Simulation summary

crystal, symmetry, system, functional, remark, result
Mn1 Pt1 Rh6, "Pmmm, #47", "neutral Pt on the Rh site (site 2 of 3), 32-atom cell", r2SCAN+rVV10, -, D(E) averaged from about 0.4 eV below to about 0.4 eV above E_F 1.269 states/eV per atom; spin polarisation of the electronic states near the Fermi level 0.12 %; net μ_spin per cell 0.884 Bohr magnetons; largest local magnetic moment (spin contribution) 3.820 Bohr magnetons
ordered ZnS0.625Te0.375, "Cm, #8", "neutral S-site vacancy (site 4 of 5), 32-atom cell, from the pure elements", PET-MAD-S 1.6 (machine-learned potential), -, formation energy 3.9 eV
C6 Ta4 Ti1 W1, "P3m1, #156", "Zr atom occupying a Ta lattice site (site 2 of 4), 1 in 16", HSE06, doubtful: it includes the strain energy of another functional's geometry, substitutional energy -0.5 eV
B1 Mg2 Pd2 Pt4 (101), "I4/mmm, #139", 9.3 Å film, PBEsol, -, WF 5.1 eV
Ca1 In1 La1 Zn1, "F-43m, #216", -, r2SCAN, -, E_f -0.5 eV atom⁻¹
Rh3Zn2Sb, P-3m1, -, r2SCAN, -, cell parameter a 4.343 Å; cell length c 5.328 Å; density ρ 10.71 g/cc; average distance from each atom to its closest neighbor 2.590 Å; min. internuclear distance 2.569 Å
Lu2S2Te, Immm, "(010) surface, 5.2 Å film", PBEsol, -, valence band maximum below the vacuum level 5.7 eV
ordered Hf0.5Zr0.5S1.25Se0.75, "P3m1, #156", "neutral S-site vacancy (site 2 of 5), 36-atom cell", rVV10, doubtful, net μ_spin per cell 0.113 Bohr magnetons; largest local magnetic moment (spin contribution) 0.013 Bohr magnetons
Ge2 Pt1 Ta1 Zr1, "Cm, #8", -, SevenNet-0 (machine-learned potential), -, E_f -0.6 eV atom⁻¹
Ba3 Ge2 Zn4 (110), "C2/m, #12", 4.1 Å film, r2SCAN, -, average distance from each atom to its closest neighbor 2.750 Å; separation of the film's two opposite outermost atomic planes 4.006 Å; min. internuclear distance 2.463 Å
Fe2CoGa, P4/mmm, "neutral Fe vacancy, 32-atom cell, from the pure elements", r2SCAN, -, formation energy 1.6 eV
ordered Cd0.5Zn0.5S (110), "Pmc2_1, #26", 6.8 Å film, HSE06, -, average distance from each atom to its closest neighbor 2.324 Å; separation of the film's two opposite outermost atomic planes 4.965 Å; min. internuclear distance 2.227 Å
Au1 Ba1 Ca1 Cl1 O2, "P2/m, #10", -, AM05, -, atomic volume 22 Å³ per atom
Ca2 Pd6 Sb1 (100), "C2/m, #12", 9.5 Å film, r2SCAN, -, D(E) averaged from about 0.2 eV below to about 0.2 eV above E_F 0.444 states/eV per atom
HfPt9Zn2, P4/mmm, "Au substituting for Pt (site 3 of 4), 1 in 18", PET-OMat-S (machine-learned potential), -, substitutional energy 0.3 eV
orthorhombic InS, Pnnm, "Rh substituting for In, 25% Rh", MGGAC, -, calculated E_LUMO − E_HOMO 0.000 eV
ordered Na0.75Li0.25S, "C222, #21", -, BLYP, -, m_e* 0.66 m_0
Ba1 Pt1 Si3, "I4mm, #107", -, GAM, -, D(E) averaged from about 0.2 eV below to about 0.2 eV above E_F 0.349 states/eV per atom
cubic tantalum(IV) carbide, -, -, LDA, -, D(E) averaged from about 0.4 eV below to about 0.4 eV above E_F 0.313 states/eV per atom
copper(II) metasilicate, "Pmma, #51", "Ca atom occupying a Cu lattice site, 1 in 8", r2SCAN+D3(BJ), not the ground state, cell parameter a 9.180 Å; b lattice parameter 2.833 Å; cell length c 4.501 Å; ⟨d⟩ from the doped site to its 4 NNs 2.228 Å; atomic volume change ΔΩ/Ω_0 3.890 %
Co2 Mg1 O3, "Immm, #71", -, r2SCAN, not the ground state, atomic volume 9 Å³ per atom
CrIr2Zn, P4/mmm, -, PET-OMat-S (machine-learned potential), -, Voigt–Reuss–Hill shear modulus 106.5 GPa; E_VRH 276.9 GPa; elastic stiffness constant C11 435.8 GPa; elastic stiffness constant C12 94.94 GPa; elastic stiffness constant C13 178.8 GPa; elastic stiffness constant C33 300.5 GPa
Ag2 La1 Sn2 (100), "I4/mmm, #139", 9.0 Å film, TM, doubtful: it includes the strain energy of another functional's geometry, surface energy 1.2 J/m^2
Cr1 F6 Ge2, "P-1, #2", "sheet, 2 layers", rVV10, -, calculated energy gap 0.9 eV